1. alpha-gallium nitride, Be–Fe complex (BeGa–FeGa), charge 0, spin 3, about C1 symmetry, nucleus: Ga with 4 N at 1.95 Å, 3.17 Å from the atom with the most spin: PBEsol on HSE06 geometries (remark: a state with opposed spins is lower; not HSE06's ground state; not a gapped ground state in this method; the isotropic part lacks core polarization) isotropic hyperfine parameter a(⁶⁹Ga) 8.31 MHz, ⁶⁹Ga anisotropic hyperfine parameter b (A∥ = a + 2b) 1.06 MHz
2. beta-Ga2O3 (space group C2/m), Hf on Ga's site next to Li on Ga's site, charge 0, spin 1/2, on the Ga site with 6 O at a mean 2.00 Å and the Ga site with 6 O at a mean 2.00 Å, about C1 symmetry, nucleus: Ga with 6 O at 1.93 to 2.06 Å, 2.06 Å from the atom with the most spin: r2SCAN on HSE06 geometries (remark: the isotropic part lacks core polarization; in a test radical the isotropic part was over 25% off the all-electron value) isotropic hyperfine parameter a(⁶⁹Ga) -45.5 MHz, ⁶⁹Ga anisotropic hyperfine parameter b (A∥ = a + 2b) -0.71 MHz